Within ωB97M-V/SMD//B3LYP-D4, the reaction of H2SO4 with Zr(OH)3–OZr(OH)3 (model compound for ZrO2) that cleaves the Zr–O linkage in aqueous solution (3 further explicit waters, etchant at 1 mol/L, its parts already together, a path on which the metal first binds the new group) (remark: this method missed its lab check; in ωB97M-V/SMD it lies below a neighboring minimum, so is no barrier from that side; includes the metal's uptake of water; the metal may hold too few waters; forms with a further bridge, which can be much lower, were left out) is found to have a Gibbs energy of the second transition state relative to the separated reactants (H transfer, 25 °C) of -128.7 kJ/mol.